First-principles data

| Compound | Symmetry | Functional | Remark | Conduction-band effective mass [m0] |
|---|---|---|---|---|
| LaCmCl$_6$ | P$\bar{6}$, hexagonal | PBEsol | doubtful | 7.31 |